First-principles data

At the r²SCAN+rVV10 level, the reaction Hf(MeCp)2Me2 → C14H19Hf* + H* (by C-H scission; Hf(MeCp)2Me2 = dimethylbis(methylcyclopentadienyl)hafnium) at a full inhibitor layer of acetic acid (bound by AcOH → C2H3O2* + ½ H2; 7.4 per nm²), less one molecule per cell, on clean W(110) (1.48 nm² supercell) shows a Bader charge of the reacting W atom at the transition state of 0.15 e, a Bader charge of the reacting C atom at the transition state of -0.07 e and a Bader charge of the reacting H atom at the transition state of -0.19 e.